Simulation summary

r²SCAN+U predicts that cubic dipotassium hexafluoronickelate (K2NiF6) (space group No. 225) has a high-frequency edge of the phonon DOS of 688 cm-1, a frequency of the highest longitudinal optical (LO) mode at the Γ point of 688 cm-1, a centroid of the phonon DOS of 283 cm-1, a Debye characteristic temperature from the first moment of the phonon spectrum of 543 K, a width of the largest phonon bandgap of 165 cm-1 and a zero-point energy of 52.6 meV per atom.
r²SCAN predicts that monoclinic TeSeO4 (space group No. 9) has a high-frequency edge of the phonon DOS of 845 cm-1, a frequency of the highest longitudinal optical (LO) mode at the Γ point of 843 cm-1, a centroid of the phonon DOS of 335 cm-1, a Debye characteristic temperature from the first moment of the phonon spectrum of 643 K, a width of the largest phonon bandgap of 20 cm-1 and a zero-point energy of 62.3 meV per atom.
r²SCAN+rVV10 predicts that tetragonal SrAl2Te4 (space group No. 125) has a high-frequency edge of the phonon DOS of 370 cm-1, a centroid of the phonon DOS of 149 cm-1, a Debye characteristic temperature from the first moment of the phonon spectrum of 285 K, a width of the largest phonon bandgap of 112 cm-1, a zero-point energy of 27.6 meV per atom and a mass-specific isochoric heat capacity at 298 K of 0.252 kJ/(kg K).
When SiO2 (α-quartz, P3121) is measured, the Debye temperature is 558 K (low-temperature limit). r²SCAN gives monoclinic silicon(IV) oxide (SiO2) (space group No. 14) a high-frequency edge of the phonon DOS of 1256 cm-1, a frequency of the highest longitudinal optical (LO) mode at the Γ point of 1256 cm-1, a centroid of the phonon DOS of 565 cm-1, a Debye characteristic temperature from the first moment of the phonon spectrum of 1084 K, a width of the largest phonon bandgap of 242 cm-1 and a zero-point energy of 105.1 meV per atom.